Simulation summary

crystal & symmetry & case & functional & remark & Te 3d binding energy shift with respect to the pristine bulk [eV] \\
\hline
zinc-blende CdTe & No. 216 & Hg$_\text{Cd}$ defect, charge 0, atom: Te with 3 Cd at 2.84 Å and 1 Hg at 2.85 Å, 2.8 Å from the defect & PBEsol ΔSCF on r²SCAN geometries & such values missed their lab check, which had only other elements & 0.00 \\